First-principles data

DFT-r2SCAN gives oxygen vacancy near the a-SiO$_2$/a-InGaZnO$_4$ interface (model 2) (4.4 Å into the amorphous InGaZnO4 from interface 2, at a site bonded to 1 Ga + 1 In + 1 Zn, Fermi level at the VBM of amorphous InGaZnO4, against O2 molecules) (remark: one site in one model; the defect moves or rebonds away from this site; not converged with the cell's size; a lower structure may be missing; not checked against measurements) a formation energy (charge +2) of -0.79 eV. rev-vdW-DF2 predicts that CHCHCHCO adsorbed on Ru(0001) (remark: this method missed its lab check) has a formation energy (against CH4(g), H2O(g) and H2(g)) of 3.33 eV. optB88-vdW//rev-vdW-DF2 predicts that Ta(HBr)NBr$_3$ on N-terminated ε-TaN(10$\bar{1}$1) (remark: the same calculation in rev-vdW-DF2 missed its lab check; some starts fell apart, so it may be short-lived) has a formation energy (against Ta(s), HBr(g), NH3(g) and H2(g)) of -7.80 eV. optB88-vdW//rev-vdW-DF2 predicts that Cp adsorbed on Si-terminated TiSi(210) (axes b < c < a) (remark: the same calculation in rev-vdW-DF2 missed its lab check) has a formation energy (against CH4(g) and H2(g)) of 4.54 eV. HISS gives N on O's site in amorphous In-Ga-Zn oxide (In:Ga:Zn = 2:2:1) (at an O site originally bonded to Ga at 1.84 Å, Zn at 2.02 Å, In at 2.09 Å, Fermi level at the conduction band minimum, against ½N2 and ½O2) (remark: a learned potential made the glass; not checked against measurements, and a related check on crystals missed; a single hole may be bound too weakly; one site in one model) a formation energy (charge 0) of 4.64 eV. rev-vdW-DF2 predicts that SiC adsorbed on Si-terminated MnP-type RhSi(011) (axes b < a < c) (remark: this method missed its lab check; the surface itself rearranges) has a formation energy (against CH4(g), SiH4(g) and H2(g)) of 2.33 eV. optB88-vdW//rev-vdW-DF2 predicts that SiH$_2$OCH(CH$_2$N(CH$_3$)$_2$)(CH$_3$) adsorbed at the δ-Ni$_2$Si(100) facet terminated by nickel atoms (cell edges ordered b < a < c) (remark: the same calculation in rev-vdW-DF2 missed its lab check) has a formation energy (against CH4(g), NH3(g), H2O(g), SiH4(g) and H2(g)) of 0.90 eV. DD-PBE0 predicts that interstitial O in amorphous In-Ga-O with an In/Ga atomic ratio of 2/1 (at a site where it rests at charge 0 as a peroxide ion, with O bonded to Ga at 2.02 Å, Ga at 2.02 Å, In at 2.30 Å, and O bonded to In at 2.20 Å, In at 2.21 Å, Fermi level at the conduction band minimum, against ½O2) (remark: a learned potential made the glass; not checked against measurements, and a related check on crystals missed; one site in one model) has a formation energy (charge 0) of 0.90 eV and a formation energy (charge -2) of -1.22 eV. rev-vdW-DF2 predicts that Al(CH$_3$CH(CH$_2$)CH$_3$)(CH$_3$) adsorbate on Al$_3$Ta(110) with Al termination (remark: this method missed its lab check) has a formation energy (against Al(s), CH4(g) and H2(g)) of 2.46 eV. optB88-vdW//rev-vdW-DF2 gives Co(CO) adsorbed on (100)-oriented CoSi with Co/Si termination after predeposition of 13.7 Si atoms/nm² (1.17 nm² cell) (remark: the same calculation in rev-vdW-DF2 missed its lab check on clean surfaces) a formation energy (against Co(s), CH4(g), H2O(g) and H2(g)) of 0.66 eV and a change in adsorption energy from the clean surface (positive if weaker) of -0.95 eV. DFT-r2SCAN predicts that a molecule of H$_2$ occupying an interstice of a low-density amorphous InGaZnO$_4$ network (mass density 5.53 g/cm³) (mean over sites beside voids, Fermi level at the conduction band minimum, against H2 gas) (remark: a learned potential made the glass; not checked against measurements) has a formation energy (charge 0, where H2 stays whole) of -0.03 eV. DFT-r2SCAN gives N occupying the oxygen site in amorphous 3:2:1 In-Ga-Zn oxide (at an O site originally bonded to Ga at 1.85 Å, Ga at 1.97 Å, In at 2.25 Å, In at 2.63 Å, Fermi level at the conduction band minimum, against ½N2 and ½O2) (remark: a learned potential made the glass; not checked against measurements, and a related check on crystals missed; one site in one model) a formation energy (charge +1) of 5.79 eV. DFT-r2SCAN gives a single N$_2$ molecule in an interstitial position in amorphous Ga$_2$O$_3$ (at a site beside a void where it rests at charge 0 as an N2 molecule, with N bonded to no metal, and N bonded to no metal, Fermi level at the conduction band minimum, against N2 gas) (remark: a learned potential made the glass; not checked against measurements; without dispersion; one site in one model) a formation energy (charge 0) of -0.01 eV. DFT-r2SCAN predicts that N on O's site in amorphous Ga-Zn oxide (Ga:Zn = 1:5) (at an O site originally bonded to Zn at 1.88 Å, Zn at 1.90 Å, Ga at 1.98 Å, Fermi level at the conduction band minimum, against ½N2 and ½O2) (remark: a learned potential made the glass; not checked against measurements, and a related check on crystals missed; one site in one model; includes a lasting rearrangement of the glass) has a formation energy (charge +1) of 4.89 eV and a formation energy (charge -1) of 4.09 eV. RPBE//rev-vdW-DF2 gives cyclo-CCCH$_2$CHCHCHCHCH$_2$_ads at the Al/Ir-terminated IrAl(110) surface (remark: the same calculation in rev-vdW-DF2 missed its lab check) a formation energy (against CH4(g) and H2(g)) of 10.19 eV. rev-vdW-DF2 predicts that CCHCH(C)O adsorbed on the Ir (211) facet (remark: this method missed its lab check) has a formation energy (against CH4(g), H2O(g) and H2(g)) of 4.54 eV. RPBE//rev-vdW-DF2 gives CH$_3$CH$_2$CH$_2$CH on the Al-terminated (001) surface of θ-phase CuAl$_2$ (remark: the same calculation in rev-vdW-DF2 missed its lab check) a formation energy (against CH4(g) and H2(g)) of 3.17 eV. rev-vdW-DF2 gives Ti(CH2)Cl3 adsorbed on Si-terminated C54-TiSi2(111) (remark: this method missed its lab check) a formation energy (against Ti(s), CH4(g), HCl(g) and H2(g)) of -3.65 eV. rev-vdW-DF2 predicts that cyclo-C(CH$_2$)CCHCHCH_ads at the Al/Sc-terminated Al$_3$Sc(111) surface (remark: this method missed its lab check) has a formation energy (against CH4(g) and H2(g)) of 5.87 eV. DD-PBE0 gives interstitial O in amorphous In-Zn oxide (In:Zn = 1:3) (at a site where it rests at charge 0 as a peroxide ion, with O bonded to Zn at 1.99 Å, In at 2.20 Å, In at 2.52 Å, and O bonded to Zn at 1.95 Å, In at 2.14 Å, Fermi level at the conduction band minimum, against ½O2) (remark: a learned potential made the glass; not checked against measurements, and a related check on crystals missed; one site in one model) a formation energy (charge 0) of 0.86 eV and a formation energy (charge -2) of -0.57 eV. rev-vdW-DF2 predicts that C$_2$H$_5$ adsorbed on the Rh (111) facet (remark: this method missed its lab check) has a formation energy (against CH4(g) and H2(g)) of 0.95 eV. HISS gives Cl on O's site in amorphous In-Ga-Zn oxide (In:Ga:Zn = 10:1:1) (at an O site originally bonded to In at 2.08 Å, Zn at 2.09 Å, In at 2.11 Å, In at 2.52 Å, Fermi level at the conduction band minimum, against ½Cl2 and ½O2) (remark: a learned potential made the glass; not checked against measurements; one site in one model; may include the glass's own relaxation; includes a lasting rearrangement of the glass) a formation energy (charge -1) of 3.53 eV. DFT-r2SCAN gives N occupying the oxygen site in amorphous 1:4:1 In-Ga-Zn oxide (at an O site originally bonded to Ga at 1.82 Å, Zn at 1.96 Å, In at 2.08 Å, Fermi level at the conduction band minimum, against ½N2 and ½O2) (remark: a learned potential made the glass; not checked against measurements, and a related check on crystals missed; one site in one model) a formation energy (charge +1) of 5.96 eV and a formation energy (charge -1) of 4.23 eV. HISS gives interstitial-type H defect near the interface of a monoclinic HfO$_2$(001) layer on non-crystalline SiO$_2$ (1.5 Å into the amorphous SiO2 from interface 1, bonded to 1 O at charge +1, bonded to 1 Si at charge -1, Fermi level at the VBM of monoclinic HfO2, against H2 molecules) (remark: one site in one model; not checked against measurements) a formation energy (charge +1) of -4.11 eV and a formation energy (charge -1) of 5.34 eV.